formula, case, theory, remark, net magnetic moment (spin only) in charge state 0 [μB], "O–C bond length, the shortest bond of the O atom, in charge state 0 [Å]", "IAO charge of the O atom, charge state 0 [e]"
interstitial oxygen close to the interface of SiO2 with the (11-20) face of 4H-SiC, "4H-SiC side of interface 2, 7.4 Å deep, C_1Si_1 in the 0 state, Si_4 in the -2 state", HSE06, one site in one model, 0.00, 1.395, -0.65